Compound & Space group & Case & Theory & Distance from the Ni atom to its nearest neighbour, Se (charge 0) [Å] & Displacement of the Ni atom from the lattice site (charge 0) [Å] \\
\hline
ordered Mg$_{0.25}$Zn$_{0.75}$Se & P$\bar{4}$3m, cubic & substitutional Ni on the Mg site ($\mathrm{Ni_{Mg}}$), ordered phase of the alloy & DD-RSH-CAM & 2.47 & 0.09 \\